wurtzite AlN (P6_3mc), defect pair of a substitutional yttrium impurity at the aluminum site and a nitrogen vacancy, charge -1, spin 1, about Cs symmetry, nucleus: N with 4 Al at 1.86 to 1.95 Å, 3.65 Å from the atom with the most spin, mean of 2 alike | r2SCAN on HSE06 geometries (remark: the ground state is unsure; in a test radical the isotropic part was over 25% off the all-electron value) | isotropic ¹⁴N hyperfine coupling a: 14.2 MHz | axial ¹⁴N hyperfine coupling b (A∥ = a + 2b): 1.35 MHz
gaseous CoCp(C2Me2), name: (2-butyne)(cyclopentadienyl)cobalt | ωB97M-V//ωB97X-D3(BJ) (remark: a ground state's spin is unsure) | change in the anion's energy on relaxing from the neutral's geometry: -0.23 eV